Calculated properties

Calculations on Pb4CdS4Se (#160) with SevenNet-l3i5 (machine-learned potential) yield an elastic modulus C44 of 25.96 GPa, a νH of 0.317, a polycrystalline longitudinal sound velocity of 3.199 km s⁻¹, a S-wave velocity of the polycrystalline material of 1.657 km s⁻¹ and a θD from elastic constants of 185.6 K.
Calculations on LaBiAl2O6 (#146) with MACE-MPA-0 (machine-learned potential) yield an elastic modulus C44 of 81.85 GPa, a νH of 0.253, a polycrystalline longitudinal sound velocity of 6.156 km s⁻¹, a S-wave velocity of the polycrystalline material of 3.538 km s⁻¹ and a θD from elastic constants of 520.5 K.
Calculations on Ta3Mo5 (#115) with EAM (force field) yield an elastic modulus C44 of 104.8 GPa, a νH of 0.317, a polycrystalline longitudinal sound velocity of 5.402 km s⁻¹, a S-wave velocity of the polycrystalline material of 2.797 km s⁻¹ and a θD from elastic constants of 367.2 K.
With DFT (PBEsol), we obtain for Cs6OTe2 (#225) an elastic modulus C44 of 9.11 GPa, a νH of 0.230, a polycrystalline longitudinal sound velocity of 2.278 km s⁻¹, a S-wave velocity of the polycrystalline material of 1.350 km s⁻¹ and a θD from elastic constants of 129.2 K.
With PET-OMAD-S (machine-learned potential), we obtain for Al5GaSn (#123) an elastic modulus C44 of 6.04 GPa, a νH of 0.425, a polycrystalline longitudinal sound velocity of 4.375 km s⁻¹, a S-wave velocity of the polycrystalline material of 1.583 km s⁻¹ and a θD from elastic constants of 200.6 K.
Calculations on Zr5Ga (#123) with MACE-MPA-0 (machine-learned potential) yield an elastic modulus C44 of 49.98 GPa, a νH of 0.385, a polycrystalline longitudinal sound velocity of 4.369 km s⁻¹, a S-wave velocity of the polycrystalline material of 1.886 km s⁻¹ and a θD from elastic constants of 226.9 K.
Calculations on Ta7Ir (#139) with SevenNet-0 (machine-learned potential) yield an elastic modulus C44 of 24.15 GPa, a νH of 0.449, a polycrystalline longitudinal sound velocity of 3.779 km s⁻¹, a S-wave velocity of the polycrystalline material of 1.145 km s⁻¹ and a θD from elastic constants of 149.3 K.
Calculations on HfGeS4 (I41/a) with DFT (PBEsol) yield an elastic modulus C44 of 31.21 GPa, a νH of 0.325, a polycrystalline longitudinal sound velocity of 5.303 km s⁻¹, a S-wave velocity of the polycrystalline material of 2.701 km s⁻¹ and a θD from elastic constants of 338.5 K.